| compound | system | theory | remark | initial-state oxygen 1s core-electron binding energy minus its mean value in the film without defects [eV] | initial-state oxygen 1s core-electron binding energy minus that of the same atom without the defect [eV] |
|---|---|---|---|---|---|
| InGaZnO$_{4}$ with an amorphous structure | O atom (neighbours Ga at 1.89 Å (which has 4 O), In at 2.12 Å (6 O), Zn at 2.17 Å (4 O), In at 2.19 Å (5 O); 2.78 Å from the defect) at an O vacancy (charge 0; the missing O was bonded to 1 In, 1 Ga and 2 Zn; nearest metals In at 1.7 Å, Zn at 1.9 Å, Zn at 2.1 Å, Ga at 2.6 Å and In at 3.3 Å) | r2SCAN | not checked against measurements; a learned potential made the glass; with the core hole its sign may differ | 0.81 | 0.30 |